r²SCAN run on PbW3 in Pm-3n finished: density of states within about 0.2 eV of the Fermi level = 0.553 states/eV per atom, shear modulus (Hill average) = 92.63 GPa, Young's modulus (Hill average) = 246.9 GPa, elastic constant C11 = 433.4 GPa, elastic constant C12 = 152.2 GPa, elastic constant C44 = 69.64 GPa
HSE run on Pt5ScAs in P4/mmm (remark: doubtful: it includes the strain energy of another functional's geometry) finished: energy of formation = -0.95 eV per atom
PET-OMat-S (machine-learned potential) run on Ge6S2SeTe3 in C2/m finished: volume = 24.0 Å³ per atom
r²SCAN run on Ti3Cu2In3 in P-62m, +1.6% biaxial strain in the (0001) plane, other dimensions held finished: density of states within about 0.2 eV of the Fermi level = 0.631 states/eV per atom, spin polarisation near the Fermi level = -55.75 %, largest spin moment on one atom = 0.293 μB
PBEsol+DMFT run on Pt7Mn in Cmmm, -0.75% biaxial strain in the (001) plane finished: largest lasting moment of a d shell in the paramagnet = 3.897 μB, largest instantaneous moment of a d shell = 4.011 μB
r2SCAN+D3(BJ) run on AuS in C2/m finished: shear modulus (Hill average) = 12.81 GPa, Young's modulus (Hill average) = 33.95 GPa, energy relative to the P21/c structure = -29.72 meV/atom, Poisson's ratio (Hill average) = 0.326
LDA run on C22H24Te4 in P-1 finished: mean electron mass = 4.17 electron masses
GGA-PBEsol run on AgNiRhRu in Cmm2, on the lattice of RuRhNiCu finished: density of states within about 0.2 eV of the Fermi level = 1.209 states/eV per atom, mean Fermi velocity = 3.039 10⁵ m/s
LDA run on InCu6Ge in P4/mmm (remark: doubtful: it includes the strain energy of another functional's geometry) finished: energy of formation = 0.01 eV per atom
PBEsol+SOC run on Pt3V2 in Cmcm, on the lattice of V2Ni3 finished: density of states within about 0.2 eV of the Fermi level = 0.712 states/eV per atom
r2SCAN+D3(BJ) run on Zr4N4AtI3 in P-1 finished: energy of formation = -1.78 eV per atom
optB88-vdW run on V2Ti2C3N in R-3m finished: computed band gap = 0.00 eV